gaseous 1,3-cyclohexadiene (chd), C atom (bonded to 2 H and 2 C; one of 2 alike), free molecule; CCSD(T) with a fixed core hole on r2SCAN+rVV10 geometries; C 1s chemical shift referenced to the carbon atom bonded to 4 H in the free CH4 molecule -0.17 eV
(111) face of bare silver, ordered monolayer of the sulfonic acid C10H5F17O3S (R-SO3H → RSO3* + ½ H2, R = 1H,1H,2H,2H-perfluorodecyl), coverage 2.32 molecules nm⁻², 1 per surface cell; optB88-vdW on rev-vdW-DF2 geometries (remark: not checked against measurements); per-molecule reaction energy ΔEr (from the uncoated surface and gaseous reactant, ΔEr < 0 favorable) -1.94 eV
TiAlN2 [I41/amd], Cd migration by the vacancy mechanism, an ordered alloy, on N's site, paired with a vacancy of N; PBEsol on r2SCAN geometries (remark: not checked against measurements; activation energies built on it missed their lab check); migration barrier within the (001) plane 3.36 eV; upper limit on the migration energy for diffusion in all three dimensions 3.58 eV
amorphous In-Ga-Zn oxide (In:Ga:Zn = 1:4:1), Zn atom (neighbours O at 1.93, 2.06, 2.08 and 2.10 Å; H at 1.68 Å; nearest metal Ga at 2.96 Å; 1.68 Å from the defect) at an O vacancy holding one H (charge -1; as H on metal; the missing O was bonded to 2 Ga and 1 Zn; nearest metals Ga at 1.5 Å, Ga at 1.5 Å, Zn at 2.1 Å, Zn at 3.5 Å and Zn at 3.6 Å); LAK ΔSCF on r2SCAN geometries (remark: not checked against measurements; a learned potential made the glass; metals trap two of the electrons, and in HSE06 such forms are almost never as stable as charge +1; without the cell's charged background, about 0.2 eV higher per unit of positive charge); Zn 2p binding energy relative to the average for zinc in the defect-free film -0.65 eV